Computed values

| compound | symmetry | functional | average electron effective mass [m_0] |
|---|---|---|---|
| CsTiF4 | P4/nmm | r²SCAN+U | 32.00 |
| Na3MnIn3Br8 | R-3m | r²SCAN+U+rVV10 | 0.62 |
| Rb2Ba2IrO6 | C2/m | DFT-r2SCAN | 7.00 |
| Pb2O(SO4) (monobasic lead sulfate) | C2/m | DFT-r2SCAN | 0.62 |
| SrMn3(AsO4)3 | Imma | r²SCAN+U | 1.10 |
| Na2Li3FeO4 | Pnnm | r²SCAN+U | 14.00 |
| Ag3Ga3SiSe8 | P-4 | r²SCAN+rVV10 | 0.17 |
| KGe2Cl5 | I4/mcm | r²SCAN+rVV10 | 0.47 |